Computed values

Crystal  System  Functional  Remark  Lower limit of log10 of the uptake-rate ratio Cu(111)/SiOCH at 250 °C  Lower limit of log10 of the uptake-rate ratio Cu(111)/SiOCH at 400 °C  Lower limit of log10 of the uptake-rate ratio Cu(111)/SiOCH at 550 °C  Upper limit of the common logarithm of the uptake rate on Cu(111) divided by that on SiOCH, 250 °C  Upper limit of the common logarithm of the uptake rate on Cu(111) divided by that on SiOCH, 400 °C  Upper limit of the common logarithm of the uptake rate on Cu(111) divided by that on SiOCH, 550 °C
uncovered Cu(111) compared with a SiOCH surrogate, methylated amorphous SiO2 carrying 2.8 Si-bound CH3 and 1.4 OH per nm²  initial uptake of TaCl5 after the inhibitor (dimethylamino)trimethylsilane (100 Pa; a full layer wherever it stays), precursor supplied at 10 Pa  transition-state theory on rev-vdW-DF2//r2SCAN+rVV10 (no better than guessing on published processes)  this method missed its lab check on sticking probabilities; first steps on ideal surfaces, not a film's selectivity; one patch of a glass that a learned potential made; the limits are for a further step that takes 1 s or no time; the slab may have a lower form; this approach missed its lab check on selectivity  12.2  6.8  3.4  17.2  14.4  12.3